First-principles data

According to HSE06, CdZnO2 (space group P41212) has a ΔHf of -1.25 eV/atom.
At the r2SCAN level, TlAgSe2 (space group Cmcm) shows a density of 7.08 g/cm^3, an E_hull (compound itself excluded from the hull) of 153 meV per atom, an atomisation energy per atom of 2.60 eV/atom and a N(EF) of 0.46 per eV per atom.